Calculations on a single Ru adatom on Mo(110) with Ge in a quarter of its top layer with r2SCAN+rVV10 (remark: the added element's arrangement is assumed) yield a shortest distance to an Mo atom at the most stable adsorption site of 2.38 Å, an adsorption height at the most stable site, measured from the clean surface's topmost atom of 1.33 Å, a Bader charge in the most favourable adsorption site of -0.59 e and an absolute value of the Hirshfeld-projected spin moment on the adatom, most stable site of 0.28 μB.